First-principles data

r2SCAN+rVV10 predicts that rock-salt ScS (space group Fm-3m) has a magnetic moment of 0.0 μB per atom.

DFT (r2SCAN) gives LaNiH3 (space group Pm-3m) a magnetic moment of 0.0 μB per atom.